Computed values

monoclinic La<sub>8</sub>Sb<sub>3</sub>As<sub>2</sub>S<sub>3</sub> in C2/m, No. 12 was studied in optB88-vdW, where its density of states within about 0.4 eV of the Fermi level equals 0.399 states/eV per atom.